PET-OMAD-S (machine-learned potential) predicts that CSiTa2 in P6_3/mmc, no. 194 has a volume of 14 Å³ per atom.
rev-vdW-DF2 predicts that Hf3SSe3Te2 in Cm (-1.6% biaxial strain in the (100) plane) has a volume of 26 Å³ per atom.
DFT-PBEsol gives NiSi3Ti in Cmmm, no. 65 a volume of 14 Å³ per atom.
PET-OMat-S (machine-learned potential) gives Cu4HfZn in F-43m, no. 216 (-0.5% axial strain in the [110] direction) an energy relative to the unstrained cell of 0.177 meV/atom and a uniaxial stress, positive in tension of -0.823 GPa.
DFT (r2SCAN) gives HgS3SeZn3 in Amm2, no. 38 a formation energy of -0.7 eV per atom.
DFT-PBEsol predicts that Mn3Si in Pm-3n (at 2 GPa) has a density of states within about 0.2 eV of the Fermi level of 1.390 states/eV per atom, a spin polarisation near the Fermi level of 34.89 % and a largest spin moment on one atom of 0.522 μB. As measured, Mn3Si (Heusler type, Fm-3m) at ambient pressure has an ordered moment of 0.2 μB (for Mn, Mn II site, approximate).
DFT-PBEsol predicts that ordered In0.875Ga0.125Sb in P-4m2, no. 115 ([110] axis strained by +1.6%, remaining dimensions unchanged) has an energy relative to the unstrained cell of 1.549 meV/atom and a uniaxial stress, positive in tension of 0.955 GPa.
DFT (r2SCAN) predicts that Co2Fe3MnNi2 in Amm2, no. 38 has a net magnetic moment of 2.0 μB per atom.
MACE-MPA-0 (machine-learned potential) gives antiperovskite Ca3SnO in Pm-3m (-0.75% uniaxial strain along [111]) an energy relative to the unstrained cell of 0.510 meV/atom and a uniaxial stress, positive in tension of -0.938 GPa.
WC gives MnAu3 in Pm-3m (remark: not the ground state) a formation energy of 0.0 eV per atom.
LDA+U predicts that C12H16NiO2S8 in P-1, no. 2 has a calculated smallest direct gap of 0.513 eV.
PBE0-1/3 predicts that Ag2SnSe2Te in Cmc21 (at 0.5 GPa) has a calculated smallest direct gap of 2.117 eV.